First-principles data

Sr2GdO4 [Pbam], (100) surface, 15.3 Å film by HSE06 => net magnetization 0.86 μ_B/atom
perovskite GdVO$_{3}$, (100) surface plane, 5.6 Å thick by HSE06 (remark: not the ground state) => net magnetization 1.80 μ_B/atom
MnNi$_{5}$ [Cmmm] by vdW-DF-cx => net magnetization 0.97 μ_B/atom
LiNbFeSn [F$\bar{4}$3m], (110) surface plane, 4.3 Å thick by GGA-PBEsol (remark: doubtful) => net magnetization 0.49 μ_B/atom
Rh$_{4}$Fe [I4/mmm] by GGA-PBEsol => net magnetization 0.52 μ_B/atom
NaCoNi$_{2}$O$_{6}$ [C2/m], (010) surface plane, 12.5 Å thick by r²SCAN => net magnetization 0.13 μ_B/atom
Ru$_{4}$Co$_{5}$ [I4/mmm] by r²SCAN => net magnetization 1.15 μ_B/atom
Rb$_{2}$MoCl$_{4}$Br$_{2}$ [I4/mmm] by HISS => net magnetization 0.22 μ_B/atom
WV2IrO8 [Imm2], (100) surface, 9.8 Å film by GGA-PBEsol => net magnetization 0.12 μ_B/atom
Ni2P2O7 [C2/m], (110) surface, 14.9 Å film by sX-LDA (remark: not the ground state) => net magnetization 0.36 μ_B/atom
Fe$_{2}$NiGa [I4/mmm], (100) surface plane, 3.5 Å thick by GGA-PBEsol => net magnetization 1.38 μ_B/atom
RhCo$_{2}$NiAl$_{4}$ [R$\bar{3}$m], (10$\bar{1}$0) surface plane, 3.5 Å thick by LDA => net magnetization 0.01 μ_B/atom